Computed values

r2SCAN run on RbBiO3 in R-3 finished: ΔE_f = -1.26 eV atom⁻¹
r2SCAN run on EuBeF4 in I41/a finished: mean atomic volume = 12.3 Å3/atom
r2SCAN run on Rh2MnSi in Pnma finished: ΔE_f = -0.67 eV atom⁻¹
r2SCAN+U run on Tl2NiPdF6 in Fm-3m finished: maximum local magnetic moment = 1.70 Bohr magnetons, saturation magnetization = 0.00 T